Simulation summary

| Formula | Space group | Functional | Result |
|---|---|---|---|
| ZnAlSbBr2 | C2221, orthorhombic | HSE06+D3 | formation energy -0.61 eV/atom |
| CaMgAl | P-62m | r²SCAN | volume per atom 25.7 Å³/atom |